Calculated properties

| Formula | Space group | System | experimental value | Theory | Remark | Result |
|---|---|---|---|---|---|---|
| Co2GeSi | #123 | - | - | PET-OMat-S (machine-learned potential) | - | lowest optical phonon at the zone centre (negative if imaginary) 81.44 cm⁻¹ |
| Ge3C | #164 | - | - | GFN1-xTB (tight binding) | - | lowest optical phonon at the zone centre (negative if imaginary) 42.36 cm⁻¹ |
| SnSi9 | #119 | uniaxially strained by -1% along [001] | - | PET-MAD-S 1.6 (machine-learned potential) | - | lowest optical phonon at the zone centre (negative if imaginary) 77.64 cm⁻¹ |
| RhO2 | - | sheet | - | PET-OMat-S (machine-learned potential) | - | lowest optical phonon at the zone centre (negative if imaginary) 458.1 cm⁻¹ |
| NiAs-type TiS | - | +0.75% equibiaxial strain in (0001) | - | DFT (LDA) | - | lowest optical phonon at the zone centre (negative if imaginary) 261.0 cm⁻¹ |
| CuAu-ordered GaInSb2 | - | uniaxially strained by +0.8% along [100] | - | DFT (PBEsol) | - | lowest optical phonon at the zone centre (negative if imaginary) 42.12 cm⁻¹ |
| WMoS2Se2 | P-6m2 | -1.5% biaxial strain in the (0001) plane | - | GFN1-xTB (tight binding) | doubtful: it relaxed to a cell whose proportions differ from the given one's by over 8% | lowest optical phonon at the zone centre (negative if imaginary) 26.07 cm⁻¹ |
| TiMgO3 | #99 | - | TiMgO3 (geikielite (hexagonal), R-3): refractive index 2.19 (mean index) | DFT (PBEsol) | - | lowest optical phonon at the zone centre (negative if imaginary) 86.76 cm⁻¹; mean electronic relative permittivity 4.221; long-wavelength refractive index (mean over directions) 2.054 |
| PbCdSeTe | R3m | - | - | DFT (r2SCAN) | - | lowest optical phonon at the zone centre (negative if imaginary) 45.11 cm⁻¹ |
| Pb2OSe | #115 | - | - | rVV10 | - | lowest optical phonon at the zone centre (negative if imaginary) -152.7 cm⁻¹ |
| AlTi | #187 | (0001) in-plane biaxial strain of -3%, no out-of-plane cell relaxation | - | DFT (PBEsol) | - | lowest optical phonon at the zone centre (negative if imaginary) 186.1 cm⁻¹ |
| palmierite-type V2Sr3O8 | - | +2.4% strain along [0001], no Poisson relaxation | - | DFT (r2SCAN) | - | lowest optical phonon at the zone centre (negative if imaginary) -69.94 cm⁻¹; mean electronic relative permittivity 3.548; long-wavelength refractive index (mean over directions) 1.884; birefringence (extraordinary less ordinary index) 0.011 |
| ReO3-type WO3 | - | +0.5% equibiaxial strain in (001) | - | PET-OMat-S (machine-learned potential) | - | lowest optical phonon at the zone centre (negative if imaginary) -28.36 cm⁻¹ |
| PbSn | R-3m | - | - | DFT (r2SCAN) | - | lowest optical phonon at the zone centre (negative if imaginary) 25.77 cm⁻¹ |
| defect chalcopyrite Ga2HgS4 | #82 | - | refractive index 2.5979 (at 549.5 nm, along c, 298 K) | DFT (PBEsol) | - | lowest optical phonon at the zone centre (negative if imaginary) 59.32 cm⁻¹; mean electronic relative permittivity 6.908; long-wavelength refractive index (mean over directions) 2.628 |
| Pd4GeSi | #187 | - | - | PET-OMat-S (machine-learned potential) | - | lowest optical phonon at the zone centre (negative if imaginary) -99.16 cm⁻¹ |